DFT results

When O vacancy with added F near the amorphous Al2O3/amorphous InGaZnO4 interface (1.5 Å into the amorphous InGaZnO4 from interface 1) is calculated with r2SCAN (remark: one site in one model; a nearby site is lower; a lower state of another sort isn't counted; a lower structure may be missing; not checked against measurements), the E_B, positive when bound, relative to interstitial F 6.3 Å deep in amorphous InGaZnO4, E_F = E_VBM of amorphous InGaZnO4 is 1.15 eV and the E_bind (> 0 if bound) relative to interstitial F 6.3 Å into amorphous InGaZnO4, E_F at mid-gap (a-InGaZnO4) is 1.92 eV.